DFT results

We ran transition-state theory on r2SCAN+rVV10 on the reaction MoCl5 → MoCl4* + Cl* at a full inhibitor layer of 1,2-ethanedithiol (bound by ethanedithiol → C2H5S2* + ½ H2; 3.4 per nm²), less one molecule per cell, on bare W(110) (1.48 nm² cell, gas at 10 Pa) (remark: not checked against measurements; an unconfirmed saddle; other bonds change too; the inhibitors move aside, over an unknown barrier; with estimated vibrations) and found that its Arrhenius activation energy referenced to the adsorbed state at 400 °C is 0.23 eV, its log10 of the prefactor of the reaction from the adsorbed state in s⁻¹ at 400 °C is 13.2, its log10 of the rate constant from the adsorbed state in s⁻¹ at 400 °C is 11.5, its log10(k_rev/s⁻¹) at 400 °C is 9.1 and its log10(r_fwd / s⁻¹) per site at 400 °C, reverse reaction neglected is 4.1.